Zr6AlN (21-31) surface (No. 148) by r²SCAN → work function 4.1 eV
AgMg2InSe4 (No. 31) by the study of doping limits (r²SCAN, against HSE06's band edges) → p-type doping limit above the valence-band top 0.76 eV, n-type doping limit below the conduction-band bottom 0.24 eV, higher doping limit 0.76 eV
PdAuIn2 (No. 225) by r²SCAN → density 11.84 g/cm³, energy above competing phases 106 meV/atom, cohesive energy 3.39 eV/atom, states at Fermi level 0.23 per eV per atom
Cu3POSe3 (No. 8) by HSE06 → theoretical least direct gap 1.74 eV, theoretical band gap with spin-orbit coupling 1.39 eV, density 5.09 g/cm³, energy above competing phases 95 meV/atom
Sr5Si3 (I4/mcm) by r²SCAN → shear modulus 24 GPa, Young's modulus 58 GPa
Sc4RhCu3 (Pmmm) by r²SCAN → net moment 0.0 μB per atom
TbNiGa4 (No. 63) by r²SCAN → energy of formation -0.6 eV per atom
NaGaGeS4 (No. 82) by r²SCAN+rVV10 → theoretical least direct gap 3.40 eV
W7Mo5 (No. 65) by r²SCAN → adsorption energy of O by r2SCAN -1.88 eV, adsorption energy of C by r2SCAN 0.98 eV, adsorption energy of C less that of O by r2SCAN 2.86 eV
Th2Cu (I4/mcm) by r²SCAN+rVV10 → net moment 0.0 μB per atom
Hf2Ni2Si3 (Cmcm) by r²SCAN → density 9.27 g/cm³, energy above competing phases 51 meV/atom, cohesive energy 5.93 eV/atom, states at Fermi level 0.35 per eV per atom
Sc3Sb2S (No. 164) by r²SCAN+rVV10 → net moment 0.0 μB per atom
LaPt2Al2 (1 0 0) surface (No. 129) by PBEsol → work function 3.9 eV
Cu2CdGeTeSe3 (No. 8) by r²SCAN → energy of formation -0.4 eV per atom
Cr5(PO4)4 (1 1 -1) surface (No. 2) by r²SCAN+U+rVV10 → ionization potential 5.1 eV
Zn3BeO4 (I-42m) by r²SCAN+rVV10 → surface energy of the lowest termination of (001) 2.107 J/m²